cubic YAuCu₄ (F4̄3m, cubic) by HSE => calculated band gap 0.00 eV
orthorhombic W₃ZrS₆Te₂ (Imm2, orthorhombic), ε_[001] = -1%, uniaxial by rVV10 => volume 21.5 Å³ per atom